With DFT-HSE06, we obtain for a fluorine–yttrium defect pair (Fᵢ–Y_Hf) in baddeleyite-type HfO₂ (remark: Y_Hf–F_i(0) can rearrange into a lower defect; the host may rearrange around Y_Hf–F_i(0); Y_Hf–F_i can rearrange into a lower defect; the host may rearrange around F_i(0); F_i can rearrange into a lower defect) a binding energy for neutral defects (positive means attraction) of 0.89 eV. Calculations on a tantalum–gallium defect pair (Ta_Zr–Ga_Zr) in monoclinic ZrO₂ with DFT-r2SCAN yield a binding energy for (Ga_Zr-Ta_Zr)⁰ formed from Ga_Zr¹⁻ + Ta_Zr¹⁺ (positive means attraction) of 0.36 eV and a binding energy for (Ga_Zr-Ta_Zr)¹⁻ formed from Ga_Zr¹⁻ + Ta_Zr⁰ (positive means attraction) of 0.15 eV.